First-principles data

Compound & Space group & System & Method & Remark & Result \\
\hline
amorphous InGaZnO4 & - & O atom (bonded to 1 Ga and 2 Zn; 3.19 Å from the defect) at an O vacancy holding one H (charge +1; as H on metal; the missing O was bonded to 1 In, 1 Ga and 1 Zn; nearest metals Ga at 2.0 Å, Zn at 2.0 Å, In at 2.5 Å, Zn at 3.2 Å and In at 3.4 Å) & DFT-r2SCAN & such values missed their lab check; a learned potential made the glass & nuclear quadrupole coupling constant C_Q of ¹⁷O 5.38 MHz; asymmetry parameter of the nuclear quadrupole interaction 0.37 \\
gas-phase reaction e + IrH(CO)$_{2}$ → CO⁺ + IrH(CO) + 2e & - & - & ωB97M-V//ωB97X-D3(BJ) & not checked against measurements & E$_{th}$ (thermochemical, 0 K) 16.21 eV \\
neutral Si–Ge bond hydrolysis in SiH(GeH$_{3}$)(SiH$_{3}$)–GeH$_{3}$ (SiGe cluster model) in water & - & +3 explicit H2O, pure H2O, associative & r²SCAN-D4/SMD//B3LYP-D4 & this method missed its lab check; in ωB97M-V/SMD it lies below a neighboring minimum, so is no barrier from that side & Gibbs free energy of the first transition state (Si-O bond formation and 2 H transfers) relative to the separated reactants at 25 °C 99.9 kJ mol⁻¹ \\
pristine cobalt (0001) substrate & - & surface Co atom (bonded to 9 Co, and to Mo of the adsorbate; 0.1 Å below the adsorbate-free surface's top heavy atom) beside reacted MoOCl4 (split into Cl2MoO (on Co) and 2 × Cl (on Co)), 1.19 nm⁻² coverage & r²SCAN on r²SCAN+rVV10 geometries & other products may be lower & ground-state QTAIM charge of Co -0.27 e; Bader charge of Co with the core hole (hole charge included) -0.31 e; site-resolved Co spin moment in the electronic ground state 1.35 μ_B; spin moment on the cobalt atom in the core-hole final state 0.26 μ_B \\
F on O's site in amorphous In-Zn oxide (In:Zn = 2:1) & - & charge +1, as a fluoride ion, with F bonded to In at 2.22 Å, Zn at 2.26 Å, Zn at 2.37 Å & DFT-r2SCAN & a learned potential made the glass & harmonic frequency of the defect's highest localized mode with the host clamped 282 cm^-1; net charge on that F (Bader partitioning) -0.81 e \\
amorphous Ta$_{2}$O$_{5}$ surface with an OH density of 4.7 nm⁻² & - & reaction O-H* + Hf(NMe2)4 → O-Hf(NMe2)3* + HNMe2 (Hf(NMe2)4 = tetrakis(dimethylamido)hafnium) at a full inhibitor layer of (dimethylamino)trimethylsilane (bound by SiMe3(NMe2) + H* → SiC3H9* + C2H7N; 3.9 per nm²), less one molecule per cell,, lateral cell area: 1.27 nm² & optB88-vdW//r²SCAN+rVV10 & not checked against measurements; an unconfirmed saddle; one patch of a glass that a learned potential made; the slab has a lower form & saddle-point energy relative to the isolated reactants -0.71 eV; activation barrier from the adsorbed state 0.17 eV \\
thiophene adsorbed on hydroxylated monoclinic HfO2(-111), with 2.3 terminal OH and 2.3 bridging OH per nm² & - & molecular adsorbate, areal density 0.76 nm⁻² & rev-vdW-DF2//r²SCAN+rVV10 & not checked against measurements & adsorption energy (negative if bound) -0.70 eV \\
Ta$_{3}$N$_{5}$ & Cmcm & substitutional antimony on the tantalum site (SbTa), 8f site, 6-fold N coordination, ⟨d⟩ = 2.09 Å & DFT-HSE06 & - & nearest-neighbour distance d$_{NN}$ of Sb (neighbour: N), charge 0 2.00 angstrom; distance of the Sb atom from the lattice site, charge 0 0.05 angstrom \\
Mo((CH3)3CN)2Cl2 adsorbed on Mo(110) precovered with 6.8 N per nm² & - & 1.75 nm² cell & rev-vdW-DF2 & this method missed its lab check on clean surfaces; the surface itself rearranges; the layer rearranges into a higher form than its reference, and a lower one may exist; it may split as it lands; an adsorbed state may be short-lived & E$_{ads}$ − E$_{ads}$(clean surface), positive if weaker 2.21 eV \\
amorphous Al$_{2}$O$_{3}$ surface with an OH density of 7.2 nm⁻² & - & (diethylamino)trimethylsilane adsorbed, lateral cell area: 1.11 nm² & transition-state theory on optB88-vdW//r²SCAN+rVV10 & not checked against measurements; one patch of a glass that a learned potential made; the slab has a lower form & activation energy for molecular desorption from the Arrhenius equation at 250 °C 1.17 eV; log10 of the rate constant for non-dissociative desorption in s⁻¹ at 150 °C 4.9; log10 of the rate constant for non-dissociative desorption in s⁻¹ at 250 °C 7.6; log10 of the rate constant for non-dissociative desorption in s⁻¹ at 350 °C 9.4; log10 of the rate constant for non-dissociative desorption in s⁻¹ at 450 °C 10.7 \\
decomposition of surface-bound HCOO to surface-bound CO$_{2}$ and hydrogen adatom on Ir(111) & - & - & harmonic transition-state theory on RPBE//rev-vdW-DF2 & - & lg(k$_{fwd}$/s⁻¹) at 200 °C 1.6; lg(k$_{fwd}$/s⁻¹) at 300 °C 3.6; lg(k$_{fwd}$/s⁻¹) at 400 °C 5.1; log10 of the backward rate constant in site⁻¹ s⁻¹ at 300 °C and unit coverages -2.8 \\
diamond cubic Si & Fd$\bar{3}$m & complex of tin at a substitutional site and an interstitial nitrogen atom ($\mathrm{Sn_{Si}}$–$\mathrm{N_{i}}$), charge 0, spin 1/2, about Cs symmetry, nucleus: Si with 3 Si at 2.34 to 2.37 Å and 1 Sn at 2.64 Å, 5.77 Å from the atom with the most spin & DD-PBE0 on HSE06 geometries & sensitive to the k-mesh; the isotropic part lacks core polarization & ²⁹Si a$_{iso}$ -89.3 MHz; b(²⁹Si) (A∥ = a + 2b) -8.23 MHz \\
the reaction TiNBr3* → TiNBr2* + Br* on N/Ti-terminated TiN(100) & - & - & harmonic transition-state theory on rev-vdW-DF2 & this method missed its lab check on barriers & lg(k$_{fwd}$/s⁻¹) at 200 °C 7.6; lg(k$_{fwd}$/s⁻¹) at 300 °C 8.5; lg(k$_{fwd}$/s⁻¹) at 400 °C 9.1; log10 of the backward rate constant in site⁻¹ s⁻¹ at 300 °C and unit coverages 9.5 \\
gaseous [(InI3)2]⁻ & - & doublet, anion of: indium triiodide dimer & ωB97X-D3(BJ) & - & In–In interatomic distance 3.930 angstrom; In-I distance (min.) 2.637 angstrom \\
pristine tungsten (110) substrate & - & N atom (in C8H23N4Ti; bonded to 2 C and Ti) of reacted Ti(NMe2)4 (split into C8H23N4Ti (on W) and H (on W)), 0.88 nm⁻² coverage & RPBE ΔSCF on r²SCAN+rVV10 geometries & its lab check passed, but had no case like this; other products may be lower; the hole is probably overscreened in this small cell; a charge-transfer final state, so the main line may lie higher & binding energy E$_{b}$ of the nitrogen 1s level with respect to the Fermi energy after calibration to one experimental line 398.21 eV \\
gaseous GaHF2⁺ & - & doublet, rearranged, cation of: difluorohydridogallium & ωB97X-D3(BJ) & - & lowest Hirshfeld spin population (N$_{α}$ − N$_{β}$) on one F atom 0.04; most positive spin population of an individual fluorine atom from Hirshfeld analysis 0.13 \\
gas-phase reaction CH3CHNH → CH3CN + H2 & - & - & transition-state theory on CCSD(T)//PBE0-D3(BJ) with Lindemann falloff & the same calculation in ωB97M-V missed its lab check on main-group rates & log10(k$_{uni}$/s⁻¹) at 300 °C, 100 Pa N$_{2}$ buffer gas -22.0 \\
initially clean Cu(110) after adsorption of 2.8 F atoms per nm² & - & lateral cell area of 0.72 nm² & r²SCAN+rVV10 & - & back-bond scission count per cell 0.0 \\
4H-SiC & P63mc & O on C's site, 4H polytype, hexagonal (h) C site, charge +1, 1 unpaired electron & r²SCAN + T-matrix & not checked against measurements; the defect's scattering is probably a little low; a weak resonance can come from the cell's size; leaves out scattering by the defect's spin or reorientation & resonance frequency for phonon scattering 6.1 THz \\
Os$_{3}$ScB$_{4}$ & Cmcm & r²SCAN geometry, a < c < b setting & DFT-HSE06 & - & average Fermi velocity 5.24 ×10⁵ m/s \\
ionizing electron–Mo(CO)3 collision producing Mo(CO)2 + CO⁺ + 2e in the gas phase & - & - & ωB97M-V//ωB97X-D3(BJ) & not checked against measurements; a ground state's spin is unsure & E$_{th}$ (thermochemical, 0 K) 16.58 eV \\
an extra Rb atom in hydrogenated amorphous silicon carbonitride (SiCN:H) with 39% H & - & charge +1, Fermi level at mid-gap, mean over cells' lowest sites & DFT-r2SCAN & not checked against measurements; the glass is a bond-switching model; the glass settled further in some cells & solution energy referenced to bulk Rb -0.76 eV; incorporation energy relative to an isolated Rb atom -1.50 eV \\
reaction BBr(g) + e⁻ → B⁺(g) + Br⁻(g) + e⁻ & - & - & CCSD(T)//ωB97X-D3(BJ) & not checked against measurements & E$_{th}$ (thermochemical, 0 K) 9.29 eV \\
gaseous Ru(SiH2Cl)(cymene)Cl & - & cymene: p-cymene & ωB97X-D3(BJ) & - & molecular dipole moment 6.89 D \\
180° domain wall on (100) in ferroelectric orthorhombic Pca2_1 ZrO$_{2}$ with La substituted for Zr at the wall & - & tetragonal mode in phase across the wall, in-register polar layers, -1 charge state, defect position (0, 0, 0) in nonpolar parent cell units, one defect every 51 Å² of wall & HSE06 on r²SCAN+rVV10 geometries & not checked against measurements; uncorrected for its images' field, which can attract the wall & absolute difference in defect energy between the two domains 0.006 eV \\
a-In–Ga–Zn–O with cation ratio In:Ga:Zn = 5:1:6 & - & O atom (neighbours Ga at 1.87 Å (which has 4 O), Zn at 2.01 Å (4 O), In at 2.09 Å (5 O); 2.37 Å from the defect) at an O vacancy (charge +2; the missing O was bonded to 2 In and 1 Zn; nearest metals Zn at 2.1 Å, In at 2.4 Å, In at 2.4 Å, Zn at 3.0 Å and In at 3.3 Å), 1 eV line broadening, absolute energy scale set by the measured peak of ZnO & LAK with a full core hole on r²SCAN geometries & not checked against measurements; a learned potential made the glass; includes a lasting rearrangement of the glass & O K-edge XAS peak cross-section (1st of 3 peaks) 0.73 Mb; oxygen K-edge photoabsorption cross section at peak 2 of 3 1.07 Mb; O K-edge absorption cross section at the 3rd of 3 peaks 0.43 Mb \\
gaseous NiCl2(OMe2) & - & name: dichloro(dimethyl ether)nickel & r²SCAN-D4//ωB97X-D3(BJ) & not checked against measurements; a ground state's spin is unsure & IE_ad 9.50 eV \\
gaseous TeH(SH) & - & name: hydrido(sulfanyl)tellurium & ωB97M-V//ωB97X-D3(BJ) & - & Te 5p character of the vertically ionized orbital 94 %; RMS radius of the orbital vacated by vertical ionization 1.6 angstrom \\
Rh(CH3C(O)CHC(CH2)O)(acac)2 adsorbed on Rh(111) precovered with 23.5 B per nm² & - & 1.57 nm² cell, acac: acetylacetonate & r²SCAN+rVV10//rev-vdW-DF2 & the same calculation in rev-vdW-DF2 missed its lab check on clean surfaces; the surface itself rearranges; the layer rearranges into a higher form than its reference, and a lower one may exist; the layer has a lower arrangement that the search missed; the search may have missed a lower arrangement of the layer; the slab's lower magnetic state isn't used & ΔE$_{form}$ (ref. Rh(s), CH$_{4}$(g), H$_{2}$O(g), H$_{2}$(g)) 14.55 eV; E$_{ads}$ − E$_{ads}$(clean surface), positive if weaker 0.10 eV \\
TiSi$_{2}$ & Fddd & substrate-free layer, 0.64 nm thick, parallel to the (001) plane, a < b < c setting, 3 atomic layers thick, ordered N adlayer on the top surface at 5.1 atoms/nm², T = 300 K, transport along [1$\bar{1}$0] & DFT-r2SCAN & not checked against measurements & ballistic electrical conductance per unit width with a rigid -0.2 eV shift of the Fermi level 3.16 G₀/nm; ballistic electrical conductance per unit width with a rigid -0.1 eV shift of the Fermi level 2.71 G₀/nm; ballistic electrical conductance per unit width with a rigid +0.1 eV shift of the Fermi level 2.92 G₀/nm; ballistic electrical conductance per unit width with a rigid +0.2 eV shift of the Fermi level 4.07 G₀/nm \\
isolated Zr⁰–Bi⁰ atom pair & - & lowest-energy state found, with respect to the isolated atoms & scalar-relativistic ωB97M-V & not checked against measurements & interaction energy at a separation of 0.8 Å 757.2 eV; interaction energy at a separation of 0.9 Å 468.3 eV; interaction energy at a separation of 1 Å 299.9 eV \\
Ta & Im$\bar{3}$m & Ta vacancy at the coherent (112) twin boundary, with an in-plane translation away from the ideal structure & PBEsol on r²SCAN geometries & not checked against measurements; the reference site may not be converged; may be too low, as whole planes slid & ΔE$_{seg}$ (site adjacent to the fault plane, nearest position, negative = segregation favored) -0.058 eV; segregation energy at the lowest-energy site near the fault (negative = bound) -0.410 eV \\